First-principles data

Crystal; Symmetry; System; Theory; Remark; Result
4H-silicon carbide; -; vacancy on the Si sublattice neighboring Ge substituting for Si, in the lowest form on its migration path; HSE; "a rival form or path lies close; the pair may not be bound; not checked against measurements"; relaxation volume (charge 0) -6.2 Å³
diamond cubic silicon; Fd-3m; substitutional Zn dopant neighboring a substitutional B dopant, in its lowest form at each charge; r²SCAN; the pair may not be bound; "relaxation volume (charge -2, Fermi level at the valence band top) -13.9 Å³; relaxation volume (charge -2, Fermi level at the conduction band bottom) -8.3 Å³; slope of the formation energy with tensile biaxial strain in the (001) plane (charge -2, Fermi level at the valence band top) 107 meV/%; slope of the formation energy with tensile strain under uniaxial stress along [110] (charge -2, Fermi level at the valence band top, minimum over orientations) 34 meV/%; slope of the formation energy with tensile strain under uniaxial stress along [110] (charge -2, Fermi level at the valence band top, maximum over orientations) 66 meV/%"
polar orthorhombic hafnium oxide; Pca21; N substituting for O neighboring Al substituting for Hf, in its lowest form at each charge; HSE; not checked against measurements; "relaxation volume (charge -1, Fermi level at the valence band top) -0.8 Å³; relaxation volume (charge -1, Fermi level at the conduction band bottom) -2.2 Å³"